Calculated properties

SnC (space group P2/m) by r2SCAN meta-GGA → volume per atom 23 Å^3/atom
rhombohedral PbCs4Br6, point defect Cu(Pb), substitution level 1/4 by r2SCAN meta-GGA → substitution energy 2.5 eV
TiTaNbCo9 (space group P4mm) by DFT (PBEsol) → a-axis length 3.571 Å, c 10.69 Å
Pb3BeS4 (space group P-43m, No. 215) by DFT (PBEsol) → mean density of states in a window of roughly ±0.4 eV centred on EF 0.161 states/eV per atom
Mg3La, (0001) film, about 8 Å thick, with Cd for the outermost La by HSE06 hybrid DFT (remark: doubtful) → mean density of states in a window of roughly ±0.2 eV centred on EF 0.381 states/eV per atom
(1 0 0) PtLi2F6 surface (space group P42/mnm, No. 136), 4.6 Å slab by mTASK → computed VBM–CBM gap 2.0 eV
ZnNiY2, (110) thin film, ca. 10 Å thick, outermost yttrium exchanged for lutetium by BEEF-vdW → mean density of states in a window of roughly ±0.2 eV centred on EF 0.676 states/eV per atom
C15 TiCo2 (space group Fd-3m), Be substituting for Co, 6.25% Be by LAK → mean density of states in a window of roughly ±0.4 eV centred on EF 1.256 states/eV per atom